First-principles data

Within r²SCAN, a Σ = 19 (331) grain boundary in Cu with C inserted into cavity 2 is found to have an excess volume V<sub>ex</sub> of 0.426 Å and a grain boundary specific resistivity of 0.636 fΩ m².

C migration along the Si⁰-Si³⁺-O path at the Si(110)/SiO<sub>2</sub> interface (model G, entry 17, Si-Si bond length 2.33 Å, Si-O-Si angle 136°) was studied in HSE06 (VASP, on relaxed structures, mesh: 1, relaxer: hse06), where its form. energy w.r.t. the atom in c-Si equals 0.17 eV.

Within HSE06, C diffusion via the O–Hf–NH path at the SiO<sub>2</sub>/Si(110) interface (Hf on the Si⁴⁺ site, NH on the O site, model A, around site 8, ∠Si–O–Si = 129° and 153°) is found to have a reaction energy ΔE for the diffusion step of -2.03 eV and a migration energy of 2.87 eV.

Within BEEF-vdW (VASP), oxygen on Ru(0001), after 1000 L of O2 at 224 K is found to have a differential E<sub>ads</sub>(O) at final coverage of -1.30 eV and an adsorption energy averaged over all adsorbed O atoms of -2.15 eV.

Within kinetic Monte Carlo on BEEF-vdW (VASP), oxygen on Ti(0001), after 1.32 L of O2 at 350 K is found to have a surface coverage of O atoms of 0.30 ML.

oxygen on a monolayer of Co on Ni on Co(0001) at +2% strain was studied in RPA (GPAW, k points: 12), where its E<sub>ads</sub>(O) at 1/4 ML equals -2.39 eV and its adsorption energy of oxygen on increasing the coverage from 1/4 to 1/2 ML equals -1.49 eV.

oxygen on Zr(0001), after 103 L of O2 at 400 K was studied in r2SCAN (VASP), where its differential E<sub>ads</sub>(O) at final coverage equals -5.04 eV and its adsorption energy averaged over all adsorbed O atoms equals -6.03 eV.

Within CCSD(T) at the basis limit, H<sub>2</sub>FSi-OCH<sub>3</sub> (g) is found to have a ΔE<sub>rxn</sub> with atomic F of -1.682 eV.

Within LDA (CP2K, on a learned potential's structure), a Σ5(310) grain boundary in Ir with C in hole 1 is found to have a grain boundary specific resistivity of 0.824 fΩ m².

Li migration in the +1 charge state along O-Si⁴⁺-O at the Si(001)/SiO<sub>2</sub> interface (model B, around site 22, Si-O-Si angles 150° and 152°) was studied in HSE06, where its formation energy relative to the equally charged host, with the atom's chemical potential taken in crystalline Si equals -2.01 eV, its reaction energy ΔE for the diffusion step equals -0.570 eV and its migration energy equals 0.14 eV.

the W Σ3(112) GB with interstitial H (site 3) and substitutional Si (small-volume site) was studied in r2SCAN (VASP, on a learned potential's structure, cutoff ev: 450, mesh ang: 32, semicore: True), where its per-defect segregation energy equals -0.0500 eV.

the CHBr insertion step at the H<sub>3</sub>Si–SiH<sub>3</sub> bond was studied in CCSD(T) at the basis limit, where its energy of the insertion transition state relative to the free reactants equals 2.99 kJ mol⁻¹, its ΔE<sub>r</sub> equals -399.03 kJ mol⁻¹ and its singlet–triplet gap of the inserting species equals 28.34 kJ mol⁻¹.